Calculated properties

W substituting for Si at the coincidence interface of tetragonal WSi2(110) with Si-terminated 3C-SiC(111), most stable site, one antisite atom per 0.71 nm², matched at 4:9 surface cells, rotated by 0.2°, SiC strained by -1.7% and -2.5%; DFT-r2SCAN (remark: an idealized interface, with no sites tried inside the SiC); closest W-C contact of the antisite atom 2.37 Å; closest W-Si contact of the antisite atom 2.54 Å; minimum W-W interatomic distance measured from the antisite atom 2.62 Å; q_Bader(W antisite) 0.46 e; Hirshfeld-partitioned magnetic moment of the antisite W 0.00 μB; Voronoi polyhedron volume, W antisite 14.5 Å3